Simulation summary

crystal	symmetry	system	method	remark	axial hyperfine parameter b of ⁹¹Zr (defined by A∥ = a + 2b) [MHz]
monoclinic ZrO2	P21/c	substitutional La impurity at the Zr site (La_Zr), charge +1, spin 1, about C1 symmetry, nucleus: Zr with 7 O at 2.03 to 2.45 Å, 2.06 Å from the atom with the most spin	hybrid DFT (HSE06)	a lower, rearranged state exists; the isotropic part lacks core polarization	0.44